Calculations on LaRh2Ge2 in I4/mmm, No. 139 with LDA yield a density of states within about 0.2 eV of the Fermi energy of 0.527 states/eV per atom.
With PBE, we obtain for La2RuVO6 in P4/mmm, No. 123 (remark: doubtful) a density of states within about 0.2 eV of the Fermi energy of 0.479 states/eV per atom and a maximum atom-resolved spin moment of 1.302 μ_B.
Calculations on Ga2TeSe in P4/mmm, No. 123 with r2SCAN (remark: doubtful) yield a density of states within about 0.2 eV of the Fermi energy of 0.391 states/eV per atom and an average Fermi velocity of 8.362 10⁵ m/s.
As measured, Mn2Sb (P4/nmm) has an ordered moment of 2.13 μB (Cu2Sb type, for Mn, M(I) site). With LDA, we obtain for Mn2Sb in P4/nmm, No. 129 (remark: not the ground state) a density of states within about 0.2 eV of the Fermi energy of 1.142 states/eV per atom, a spin polarization near the Fermi level of 6.37 % and a maximum atom-resolved spin moment of 2.682 μ_B.
With PBEsol, we obtain for Pt2NiCu3 in P-3m1 a density of states within about 0.2 eV of the Fermi energy of 0.846 states/eV per atom, a spin polarization near the Fermi level of -51.34 % and a maximum atom-resolved spin moment of 0.721 μ_B.
Calculations on HfTiSi4 in Amm2, No. 38 with PBE yield a density of states within about 0.2 eV of the Fermi energy of 0.230 states/eV per atom.
Calculations on BaCaNb2O6 in P4/mmm (on the lattice of SrCaNb2O6) with PBE (remark: doubtful) yield a density of states within about 0.2 eV of the Fermi energy of 0.238 states/eV per atom.
Calculations on PtNiSi in F-43m (+1.5% biaxial strain in the (110) plane) with PBE yield a density of states within about 0.2 eV of the Fermi energy of 0.497 states/eV per atom and an average Fermi velocity of 5.735 10⁵ m/s.
Calculations on LaIr3Ge2 in P6/mmm, No. 191 (uniaxial strain ∥ [1-100]: +1.5%) with PBEsol yield a density of states within about 0.2 eV of the Fermi energy of 0.326 states/eV per atom, an E(ε) − E(0) of 3.298 meV/atom and an applied uniaxial stress (σ > 0 for tension) of 3.983 GPa.
With WC, we obtain for Ba2NbSnO6 in I4/m, No. 87 a density of states within about 0.2 eV of the Fermi energy of 0.186 states/eV per atom.
With PBE, we obtain for LaScNiO4 in I4mm, No. 107 (under 6 GPa pressure) a density of states within about 0.2 eV of the Fermi energy of 0.259 states/eV per atom, a spin polarization near the Fermi level of -61.82 % and a maximum atom-resolved spin moment of 0.357 μ_B.
With LDA, we obtain for L12 Ni3Fe (uniaxial strain ∥ [001]: +0.5%) (remark: doubtful) a density of states within about 0.2 eV of the Fermi energy of 0.827 states/eV per atom.
Calculations on CaMnSn in P4/nmm, No. 129 with PBEsol (remark: not the ground state) yield a density of states within about 0.2 eV of the Fermi energy of 0.784 states/eV per atom, a spin polarization near the Fermi level of -19.45 % and a maximum atom-resolved spin moment of 3.438 μ_B.
With WC, we obtain for Hf3Ru2CoAs3 in Amm2, No. 38 ((001) biaxial strain, ε = +0.75%) a density of states within about 0.2 eV of the Fermi energy of 0.502 states/eV per atom.
With PBE, we obtain for Si2CGe in P63mc a density of states within about 0.2 eV of the Fermi energy of 0.201 states/eV per atom.
With revTPSS, we obtain for NbV2In in Ama2, No. 40 (+1.5% biaxial (001) strain at constant perpendicular cell length) a density of states within about 0.2 eV of the Fermi energy of 1.329 states/eV per atom.
Calculations on ZrV3N4 in R-3m, No. 166 (under 2 GPa pressure) with SCAN (remark: doubtful) yield a density of states within about 0.2 eV of the Fermi energy of 0.708 states/eV per atom.
Calculations on LiHgB2Si2 in P-3m1 (at 3 GPa) with PBE yield a density of states within about 0.2 eV of the Fermi energy of 0.242 states/eV per atom.
With revPBE, we obtain for delta-TaN in Fm-3m, No. 225 (remark: doubtful) a density of states within about 0.2 eV of the Fermi energy of 0.382 states/eV per atom.
With LDA, we obtain for ZrSeTe in P63mc (remark: doubtful) a density of states within about 0.2 eV of the Fermi energy of 0.226 states/eV per atom.
Calculations on Ti2TaVSi4 in Pmmm, No. 47 (uniaxial strain ∥ [010]: +1.5%) with PBEsol yield a density of states within about 0.2 eV of the Fermi energy of 0.529 states/eV per atom, an E(ε) − E(0) of 1.488 meV/atom and an applied uniaxial stress (σ > 0 for tension) of 2.062 GPa.
Calculations on B2NAs in P-6m2, No. 187 (in the unit cell of B2NP) with SCAN yield a density of states within about 0.2 eV of the Fermi energy of 0.003 states/eV per atom.
Calculations on Pt3NiAl4 in R3, No. 146 with LAK (remark: doubtful) yield a density of states within about 0.2 eV of the Fermi energy of 0.169 states/eV per atom.
Calculations on CsTlBr3 in Pm-3m, No. 221 with r2SCAN yield a density of states within about 0.2 eV of the Fermi energy of 0.228 states/eV per atom.